NiPtBi₂ (No. 164); PET-OMat-S (machine-learned potential); volume per atom 21.7 Å³ per atom
Zr2CoNi (P21/m); EAM (force field) (remark: doubtful: it relaxed to a cell whose proportions differ from the given one's by over 8%); volume per atom 16.0 Å³ per atom
IrNi₅ (No. 8); DFT-r2SCAN; volume per atom 11.3 Å³ per atom
TaTiV₂Si₂ (No. 99); DFT-PBEsol; volume per atom 14.3 Å³ per atom